First-principles data

Crystal & Space group & Method & Heat of formation [eV atom⁻¹] \\
\hline
Ho3Al10 & Immm & PBE & -0.35 \\
ZrBe2C2 & P-3m1 & r2SCAN+rVV10 & -0.52 \\
Ni2MnCl6 & C2/m, #12 & r2SCAN+U+rVV10 & -1.23 \\
ScV2GeB4 & P3m1 & r²SCAN & -0.74 \\
K2NaSb & P63/mmc & BEEF-vdW & -0.46 \\
Lu3IrAg2Al3 & P-62m, #189 & r²SCAN & -0.62 \\
cesium tetrachloroferrate(III) & C2/m, #12 & r2SCAN+U+rVV10 & -1.48 \\
CuFe2F6 & P-1 & r2SCAN+U & -2.25 \\